Simulation summary

diamond cubic Si (Fd-3m), interstitial Nb, charge +1, spin 1, about C3v symmetry by HSE06 hybrid DFT (remark: sensitive to the k-mesh) => net unpaired spin on all niobium atoms combined 0.86 electrons, net unpaired spin on all silicon atoms combined 1.14 electrons
α-quartz silica, niobium dopant on a silicon site (Nb_Si), q = 0, S = 1/2, approximately C2 symmetry by DD-PBE0 on HSE06 geometries => net unpaired spin on all niobium atoms combined 0.78 electrons, net unpaired spin on all oxygen atoms combined 0.21 electrons, net unpaired spin on all silicon atoms combined 0.01 electrons